Calculated properties

We ran r2SCAN on a 2D sheet of Cr2Te2P (remark: not the ground state) and found that its total magnetic moment per atom is 1.06 Bohr magnetons per atom.

When LiYV3O8 [P3m1] is calculated with r2SCAN, the total magnetic moment per atom is 0.23 Bohr magnetons per atom.

We ran HSEsol on ordered NaMnP0.25As0.75 [Pmm2] (FM spin arrangement) and found that its total magnetic moment per atom is 1.33 Bohr magnetons per atom.

When a sheet of ZnFePBr is calculated with LDA (remark: not the ground state), the total magnetic moment per atom is 0.73 Bohr magnetons per atom.